| formula | space group | method | result |
|---|---|---|---|
| Sc5Pd2 | Ibam | r2SCAN meta-GGA | resistivity times mean free path along worst axis 38.7 ×10⁻¹⁶ Ω m² |
| Y2TiNi4Ge3 | P-4m2 | r2SCAN meta-GGA | resistivity times mean free path along worst axis 27.1 ×10⁻¹⁶ Ω m²; spin polarisation of current 15 % |
| LaAg2In2 | I4/mmm | r2SCAN meta-GGA | resistivity times mean free path along worst axis 15.5 ×10⁻¹⁶ Ω m² |
| Zr6NbAu | I4/mmm | r2SCAN meta-GGA | resistivity times mean free path along worst axis 18.9 ×10⁻¹⁶ Ω m² |
| YNiSb | P6_3mc | r2SCAN meta-GGA | resistivity times mean free path along worst axis 140 ×10⁻¹⁶ Ω m² |
| Mg6NiRh2 | P4_2/mnm | r2SCAN meta-GGA | resistivity times mean free path along worst axis 13.4 ×10⁻¹⁶ Ω m² |
| Cs5PtAs2 | P6_3/mmc | r²SCAN+rVV10 | resistivity times mean free path along worst axis 177 ×10⁻¹⁶ Ω m²; spin polarisation of current -99 % |
| Hf2InN | P6_3/mmc | r2SCAN meta-GGA | resistivity times mean free path along worst axis 17.6 ×10⁻¹⁶ Ω m² |
| YFeNiSi2 | I-4m2 | r2SCAN meta-GGA | resistivity times mean free path along worst axis 18.3 ×10⁻¹⁶ Ω m² |
| Y4AsPTe2 | P2/m | r²SCAN+rVV10 | resistivity times mean free path along worst axis 39.4 ×10⁻¹⁶ Ω m² |
| Ag6InBi | Pmm2 | r2SCAN meta-GGA | resistivity times mean free path along worst axis 17.1 ×10⁻¹⁶ Ω m² |
| Au2InBi | Pmmn | r2SCAN meta-GGA | resistivity times mean free path along worst axis 15.7 ×10⁻¹⁶ Ω m² |
| Sc2GeSe | Pmmn | r2SCAN meta-GGA | resistivity times mean free path along worst axis 68.7 ×10⁻¹⁶ Ω m² |
| MnNi12Ga3 | P4/mmm | r2SCAN meta-GGA | resistivity times mean free path along worst axis 19.1 ×10⁻¹⁶ Ω m²; spin polarisation of current 32 % |
| Ca3YGa4 | P4/mmm | r2SCAN meta-GGA | resistivity times mean free path along worst axis 14.2 ×10⁻¹⁶ Ω m² |
| MgPd8Te2 | C2/m | r2SCAN meta-GGA | resistivity times mean free path along worst axis 28.6 ×10⁻¹⁶ Ω m² |
| SrAgSn2 | Cmcm | r2SCAN meta-GGA | resistivity times mean free path along worst axis 28.2 ×10⁻¹⁶ Ω m² |
| LaNiZn2Ga | P4/mmm | r2SCAN meta-GGA | resistivity times mean free path along worst axis 33.4 ×10⁻¹⁶ Ω m² |
| CaMgZn10 | Pmmm | r2SCAN meta-GGA | resistivity times mean free path along worst axis 15.9 ×10⁻¹⁶ Ω m² |
| BaPt2Al3 | C2/m | r2SCAN meta-GGA | resistivity times mean free path along worst axis 45.3 ×10⁻¹⁶ Ω m² |
| Sr2Au4ZnSn3 | P-4m2 | r2SCAN meta-GGA | resistivity times mean free path along worst axis 23.3 ×10⁻¹⁶ Ω m² |
| MgZr2Al | P4/mmm | r2SCAN meta-GGA | resistivity times mean free path along worst axis 18.0 ×10⁻¹⁶ Ω m² |
| Y2Sc | Cm | r2SCAN meta-GGA | resistivity times mean free path along worst axis 29.5 ×10⁻¹⁶ Ω m²; spin polarisation of current 13 % |
| Sr2Au3In5 | Cmc2_1 | r2SCAN meta-GGA | resistivity times mean free path along worst axis 46.1 ×10⁻¹⁶ Ω m² |
| La2SbN | P4/nmm | r²SCAN+rVV10 | resistivity times mean free path along worst axis 583 ×10⁻¹⁶ Ω m² |
| SrCaZn2Ge2 | P-3m1 | r2SCAN meta-GGA | resistivity times mean free path along worst axis 185 ×10⁻¹⁶ Ω m² |
| Fe3Ni4Pd | Pmma | r2SCAN meta-GGA | resistivity times mean free path along worst axis 15.2 ×10⁻¹⁶ Ω m²; spin polarisation of current 86 % |
| BaSr2Ca4 | P3m1 | r2SCAN meta-GGA | resistivity times mean free path along worst axis 252 ×10⁻¹⁶ Ω m²; spin polarisation of current 7 % |
| Y2Rh2Sb | Immm | r2SCAN meta-GGA | resistivity times mean free path along worst axis 42.1 ×10⁻¹⁶ Ω m² |
| ordered Sr0.5Ca0.5Pd | Amm2 | r2SCAN meta-GGA | resistivity times mean free path along worst axis 63.4 ×10⁻¹⁶ Ω m² |
| Y2CoIr4P3 | P-4m2 | r2SCAN meta-GGA | resistivity times mean free path along worst axis 400 ×10⁻¹⁶ Ω m² |
| Ca8BiAs5 | I-4 | r²SCAN+rVV10 | resistivity times mean free path along worst axis 40.7 ×10⁻¹⁶ Ω m² |